First-principles data

At the transition-state theory on r2SCAN+rVV10 (no better than guessing on published processes) level, the initial uptake of RuO4 with no inhibitor on Pt(111) (clean) vs. a-SiO₂ (4.1 OH nm⁻²) (precursor pressure at the surface 10 Pa) (remark: this method missed its lab check on sticking probabilities; first steps on ideal surfaces, not a film's selectivity; one patch of a glass that a learned potential made; the limits are for a further step that takes 1 s or no time; the slab has a lower form; this approach missed its lab check on selectivity; uptake on Pt(111) may be too high) shows a log10 uptake-rate ratio, Pt(111) over SiO₂, at 150 °C (lower bound) of 11.3, a log10 uptake-rate ratio, Pt(111) over SiO₂, at 250 °C (lower bound) of 10.0, a log10 uptake-rate ratio, Pt(111) over SiO₂, at 350 °C (lower bound) of 9.1, a log10(uptake rate on Pt(111) / uptake rate on SiO₂) at 150 °C, upper limit of 23.4, a log10(uptake rate on Pt(111) / uptake rate on SiO₂) at 250 °C, upper limit of 22.0 and a log10(uptake rate on Pt(111) / uptake rate on SiO₂) at 350 °C, upper limit of 21.1.